Simulation summary

formula & space group & case & theory & remark & result \\
\hline
HfO2/SiO2/strained-Si0.5Ge0.5(001) stack (Si in-plane lattice parameter) & - & Si atom (bonded to 4 Si at 2.34 to 2.37 Å; 1.9 Å into the Si0.5Ge0.5 from the Si0.5Ge0.5/SiO2 interface at the channel's upper face) in a stack & r2SCAN ΔSCF on HSE06 geometries & atoms' shifts narrowly missed their lab check; one small model of the interface; the alloy is an ordered stand-in; the frozen core made Si's shifts 12% too large in test molecules & Si 2p core-level shift with respect to the mean binding energy in the Si0.5Ge0.5 interior -0.15 eV \\
dinickel silicide & Pnma, No. 62 & (001) surface, outer planes as cut: Si/Ni/Ni/Si at depths of 0.0/0.6/1.3/1.9 Å, axes: 5.0 × 3.7 × 7.0 Å & rev-vdW-DF2 & not checked against measurements & surface energy γ (at mid-range chemical potentials) 2.29 J/m2; surface energy γ (Si-poor limit) 2.47 J/m2; surface energy γ (Si-rich limit) 2.10 J/m2 \\
C49-titanium disilicide & - & - & DFT (r2SCAN) & not checked against measurements & Fermi surface area (both spin channels included) 13.4 Å⁻²; v_F (Fermi-surface average) 5.11 ×10⁵ m/s; N(E_F) 0.249 states/(eV atom) \\
AlN(0001) with a mixed 3:1 NH2:NH3 termination, one group on every top Al atom & - & Hf(NO3)4 adsorbed, supercell area 1.00 nm², p_gas = 10 Pa & transition-state theory on HSE06-D3(BJ)//r2SCAN+rVV10 & not checked against measurements; the adsorbed molecule has a nearly broken bond; the polar slab has an unscreened field & base-10 logarithm of the equilibrium fractional coverage of the intact adsorbate at 250 °C, without reactions -9.0 \\